crystal & symmetry & theory & result \\
\hline
Mg$_4$SnTeSe$_4$ & Cm & PET-OMat-S (machine-learned potential) & Hill-averaged shear modulus G$_H$ 7.74 GPa; VRH Young's modulus 21.41 GPa; highest Γ-point phonon frequency of the simulation cell 290.8 cm^-1; ν (Hill average) 0.383; longitudinal wave speed c$_L$ in a polycrystal 3.360 km/s; aggregate shear-wave velocity V$_S$ 1.462 km/s \\
Fe$_2$Pd$_2$Ni$_5$ & C2/m & EAM (force field) & Hill-averaged shear modulus G$_H$ 52.14 GPa; VRH Young's modulus 139.9 GPa; highest Γ-point phonon frequency of the simulation cell 261.1 cm^-1; ν (Hill average) 0.342; longitudinal wave speed c$_L$ in a polycrystal 4.795 km/s; aggregate shear-wave velocity V$_S$ 2.349 km/s \\
ordered K$_2$PtTe$_{1.5}$Se$_{0.5}$ & Cm & PET-OMAD-S (machine-learned potential) & Hill-averaged shear modulus G$_H$ 10.58 GPa; VRH Young's modulus 27.71 GPa; highest Γ-point phonon frequency of the simulation cell 196.2 cm^-1; energy of mixing ΔE$_{mix}$ (reference states: K$_2$PtTe$_2$ and K$_2$PtSe$_2$, both in space group Immm) 8.378 meV per atom; ν (Hill average) 0.310; longitudinal wave speed c$_L$ in a polycrystal 2.647 km/s \\
Co$_5$PtAl$_8$ & P2/m & PET-OMat-S (machine-learned potential) & Hill-averaged shear modulus G$_H$ 82.52 GPa; VRH Young's modulus 208.0 GPa; highest Γ-point phonon frequency of the simulation cell 387.1 cm^-1; ν (Hill average) 0.260; longitudinal wave speed c$_L$ in a polycrystal 6.386 km/s; aggregate shear-wave velocity V$_S$ 3.636 km/s \\
Pb4SeS3 & Cmmm & SevenNet-0 (machine-learned potential) & Hill-averaged shear modulus G$_H$ 21.99 GPa; VRH Young's modulus 57.22 GPa; ν (Hill average) 0.301; longitudinal wave speed c$_L$ in a polycrystal 3.212 km/s; aggregate shear-wave velocity V$_S$ 1.714 km/s; Debye temperature Θ$_D$ from the average sound velocity 188.1 K \\
Sr$_3$Cu$_2$Ge$_3$ & Cmcm & PET-OMat-S (machine-learned potential) & Hill-averaged shear modulus G$_H$ 28.15 GPa; VRH Young's modulus 69.46 GPa; ν (Hill average) 0.234; longitudinal wave speed c$_L$ in a polycrystal 4.013 km/s; aggregate shear-wave velocity V$_S$ 2.365 km/s; Debye temperature Θ$_D$ from the average sound velocity 266.6 K \\
HoOH & F-43m & MACE-MPA-0 (machine-learned potential) & Hill-averaged shear modulus G$_H$ 71.94 GPa; VRH Young's modulus 184.1 GPa; stiffness matrix element C11 235.0 GPa; stiffness matrix element C12 90.95 GPa; stiffness matrix element C44 71.87 GPa; ν (Hill average) 0.279 \\
Hf4C2SiGe & P-6m2 & MACE-MPA-0 (machine-learned potential) & Hill-averaged shear modulus G$_H$ 95.40 GPa; VRH Young's modulus 240.6 GPa; stiffness matrix element C11 273.1 GPa; stiffness matrix element C12 110.5 GPa; stiffness matrix element C13 115.4 GPa; stiffness matrix element C33 281.6 GPa \\